Computed values

ScPS4 (P-1), two-dimensional (2D) nanosheet, 1 layer by rVV10 => harmonic mean of the directional hole effective masses 1.725 m0
Pb2SnSTe2 (P3m1) by r2SCAN+rVV10+SOC (remark: doubtful: the gap is so narrow that the bands may be inverted) => harmonic mean of the directional hole effective masses 0.075 m0
Mg6STeSe4 (C2/m) by DFT-PBEsol => harmonic mean of the directional hole effective masses 0.368 m0, Voigt–Reuss–Hill shear modulus 42.63 GPa, polycrystalline Young's modulus (Hill) 104.5 GPa, Γ-point frequency of the computational cell's topmost phonon branch 328.0 1/cm, energy of mixing ΔE_mix (reference states: Mg6SSe5 and Mg6STe5, both in space group C2/m) 15.23 meV per atom, isotropic Poisson ratio (VRH) 0.226
BaGe7As12 (R-3) by DFT-r2SCAN => harmonic mean of the directional hole effective masses 0.452 m0